Calculated properties

According to DFT (r2SCAN), tetragonal (P42/nmc) Hf0.5Zr0.5O2 with N on 1.56% of the anion sites and F on 1.56% of the anion sites (stress-free, one quasi-random Hf16Zr16O62NF cell) (remark: not checked against measurements; the tetragonal cell is distorted, and is tetragonal only on average) has a mean optical permittivity of 4.88.

According to r²SCAN with semicore states, a Zn atom (bonded to 5 O at 1.97 to 2.12 Å) in amorphous InGaZnO4 (cooled at 3 K/ps) (defect-free, quenched sample 1) (remark: such values missed their lab check; a learned potential made the glass) has a quadrupole coupling C_Q of ⁶⁷Zn of 19.2 MHz.

According to ωB97X-D3(BJ), gaseous CHClI2⁺ (doublet, rearranged, cation of: chlorodiiodomethane) has a Hirshfeld spin population on the Cl atom of 0.00 and a Hirshfeld spin population on each I atom of 0.49.

According to hybrid DFT (HSE06), a Si-on-N antisite defect neighboring an O interstitial in beta-silicon nitride (charge 0, spin 1/2, on the N site with 3 Si at a mean 1.74 Å, about C1 symmetry, nucleus: N with 3 Si at 1.72 to 1.75 Å, 3.33 Å from the atom with the most spin) (remark: this charge is never the stable one) has a net p spin on the atom (in its PAW sphere) of 0.013 electrons.

According to transition-state theory on optB88-vdW//r²SCAN+rVV10, the reaction [C4H7O2]* + HfCp(NMe2)3 → NMe2* + [C4H7O2]Hf(C5H5)(NMe2)2 (HfCp(NMe2)3 = (cyclopentadienyl)tris(dimethylamido)hafnium) at a full inhibitor layer of butanoic acid (bound by nPrCOOH + OH* → C4H7O2* + H2O; 3.4 per nm²), less one molecule per cell, on amorphous SiO2 with 4.1 OH per nm² (1.45 nm² cell, gas at 10 Pa) (remark: not checked against measurements; a higher saddle may lie on the way; an unconfirmed saddle; one patch of a glass that a learned potential made; the by-product is still bonded; the separated products may be too high; the slab has a lower form; with estimated vibrations) has a log10 of the net rate per site in s⁻¹, ignoring competing reactions (150 °C) of -12.5, a log10 of the net rate per site in s⁻¹, ignoring competing reactions (250 °C) of -9.4 and a log10 of the net rate per site in s⁻¹, ignoring competing reactions (350 °C) of -8.7.

According to vdW-DF2, InCl3 adsorbed on Ru(0001), with a full layer of H in fcc hollows (coverage 0.99 per nm², intact) (remark: not checked against measurements; counts from the monomer, though the vapour can be largely dimers) has an adsorption energy (negative if bound) of -0.66 eV.

According to DFT (r2SCAN), Ni4YSi (Cmmm, No. 65) (with the a axis shorter than b) (remark: not checked against measurements) has a Fermi surface area summed over both spins of 27.3 Å⁻², a mean Fermi velocity of 4.47 ×10⁵ m/s and a density of states at the Fermi level of 0.576 states/(eV atom).

At the DFT (r2SCAN) level, P on Al's site in alpha-Al2O3 (R-3c) (net spin 0 μB at charge -2 and 1 μB at charge -3) (remark: one charge is never the lowest (negative U)) shows a mass-weighted displacement ΔQ between the charge states (-2/-3) of 2.97 amu^½ Å and a largest displacement of an atom between the charge states (-2/-3) of 0.35 Å.

At the PBEsol on rescaled r²SCAN geometries level, WC (tungsten carbide) (P-6m2, No. 187) (remark: not checked against measurements) shows a bulk ballistic conductance per area at 300 K (along [2-1-10]) of 0.303 ×10¹⁵ S/m².

According to PBEsol on HSE06 geometries, a boron–nitrogen divacancy in BN (boron nitride) (F-43m, No. 216) (charge +2, spin 1, about C3v symmetry, nucleus: B with 4 N at 1.56 to 1.57 Å, 3.86 Å from the atom with the most spin, mean of 6 alike) has an isotropic ¹¹B hyperfine coupling a of 0.62 MHz, an axial ¹¹B hyperfine coupling b (A∥ = a + 2b) of 0.44 MHz, a quadrupole coupling eQVzz/h of ¹¹B of 0.08 MHz and a net spin on the atom (in its Voronoi cell) of 0.004 electrons.

At the r²SCAN on HSE06 geometries level, a C self-interstitial in 4H-silicon carbide (P63mc, No. 186) (4H polytype, charge -1, spin 1/2, about Cs symmetry, nucleus: C with 1 C at 1.43 Å and 2 Si at 1.78 Å, with the most spin) shows a net spin on the atom (in its Voronoi cell) of 0.606 electrons.

At the r²SCAN+rVV10 level, the clean InP(110) surface with an adsorbed Co_2 cluster (lowest form found, including any reaction with the surface) (remark: this method missed its lab check; an atom lies within the surface; it reacts with the surface, and a lower structure may well be missing; the reference is hcp Co, though this method puts fcc lower) shows an energy per atom relative to the bulk metal of 1.15 eV.